First-principles data

InGaSSe2, sheet, two layers, parallel, Se over Se by LAK (remark: doubtful: the smearing may have much effect on the result) -> ionization energy 3.75 eV
ZrSeHI, isolated sheet, bilayer, parallel stacking, Se over H by r2SCAN+D3(BJ) (remark: doubtful) -> ionization energy 3.13 eV
PbZnSeTe, isolated sheet, bilayer, 180° twist, Se on top of Zn by HSE06+D3 (remark: doubtful) -> ionization energy 5.73 eV
PbAt2, isolated sheet, bilayer, parallel stacking, At over Pb by rev-vdW-DF2 -> ionization energy 5.94 eV
Pb2Bi2S5, isolated sheet by DFT (r2SCAN) -> ionization energy 6.31 eV
Po3Bi2, isolated sheet by HSE06+D3 -> ionization energy 5.18 eV
silicon phosphide (SiP), isolated sheet, bilayer, 180° twist, P above a hollow site by HSE06+D3 -> ionization energy 6.01 eV
LaFI2, isolated sheet, bilayer, 180° twist, I on top of La by HSE06+D3 -> ionization energy 7.15 eV
boron monoselenide (BSe), isolated sheet, two monolayers in the same orientation, selenium above selenium by rVV10 -> ionization energy 5.68 eV
CaTlSCl, isolated sheet by DFT (LDA) (remark: doubtful) -> ionization energy 7.18 eV
nickel dioxide (NiO2), isolated sheet, bilayer, 180° twist, O on top of Ni by HISS -> ionization energy 10.48 eV
silicon disulfide (SiS2), isolated sheet by PBEsol+D3(BJ) -> ionization energy 6.29 eV
Sb2SSe2, isolated sheet, bilayer, parallel stacking, Se over S by r2SCAN+D3(BJ) -> ionization energy 5.33 eV
cadmium(II) bromide (CdBr2), isolated sheet, 180°-twisted bilayer, Br-on-Br stacking by DFT (LDA) -> ionization energy 7.25 eV
lutetium oxybromide (LuOBr), isolated sheet by DFT (LDA) -> ionization energy 7.29 eV
NbS2H, isolated sheet, two monolayers in the same orientation, sulfur above sulfur by HSE03 -> ionization energy 6.84 eV
GaTeSiAs, isolated sheet, two monolayers in the same orientation, tellurium above tellurium by rev-vdW-DF2 (remark: doubtful) -> ionization energy 5.33 eV
SrH2S2, sheet by HSE12s -> ionization energy 6.06 eV
chromium sulfide chloride (CrSCl), isolated sheet, 180°-twisted bilayer, Cl-on-Cl stacking by hybrid DFT (HSE06) (remark: doubtful) -> ionization energy 7.87 eV
GaSe, sheet, two layers, turned 180°, Se over Se by r2SCAN+D4 -> ionization energy 5.80 eV
GeP, sheet, two layers, parallel, P over a deeper P by HSE06+D3 -> ionization energy 5.70 eV
Ga2TeSe, isolated sheet by rev-vdW-DF2 (remark: doubtful) -> ionization energy 5.28 eV